YBr3, neutral Y vacancy in a sheet, supercell of 32 atoms; r2SCAN; ionization potential 7.5 eV